Simulation summary

r2SCAN+rVV10 run on P4/nmm ZrS(001) on top of P4/mbm Nb3B2(100) finished: work of separation W_sep = 2.13 J m-2, shortest distance across the interface = 2.45 Å, contact potential difference V_CPD = -0.621 eV
r2SCAN+rVV10 run on Ba(110) on Ti-ended Ti2AlC(0001) (211 MAX structure) finished: work of separation W_sep = 1.85 J m-2, effective work of adhesion min(W_sep, 2γ_metal) = 0.798 J m-2, Young's contact angle = 0 degrees, interface distance d_int = 3.06 Å
r2SCAN+rVV10 run on Fm-3m Al(111) on Fm-3m Au(111) finished: work of separation W_sep = 2.47 J m-2, shortest distance across the interface = 2.52 Å, contact potential difference V_CPD = -1.18 eV
r2SCAN+rVV10 run on Fm-3m YSb(100) on Fm-3m NdSb(100) finished: work of separation W_sep = 1.47 J m-2, shortest distance across the interface = 3.13 Å, contact potential difference V_CPD = 0.123 eV
r2SCAN+rVV10 run on I4_1/amd Zr9S2(101) on top of Pmmn Cu3Sn(100) finished: work of separation W_sep = 2.98 J m-2, shortest distance across the interface = 2.60 Å, contact potential difference V_CPD = -1.21 eV
r2SCAN+rVV10 run on P-3m1 CaZn2As2(10-11) on Pmn21 Cu2CdGeS4(010) finished: work of separation W_sep = 0.499 J m-2, shortest distance across the interface = 2.37 Å, interface dipole potential = -0.512 eV
r2SCAN+rVV10 run on C2/m Al2O3(100) on top of Pmmn CrSBr(001) finished: work of separation W_sep = 0.239 J m-2, shortest distance across the interface = 3.36 Å, interface dipole potential = 0.116 eV
r2SCAN+rVV10 run on P4_2/mnm MgF2(100) on top of R-3c Al2O3(01-12) finished: work of separation W_sep = 1.68 J m-2, shortest distance across the interface = 1.75 Å, interface dipole potential = 1.01 eV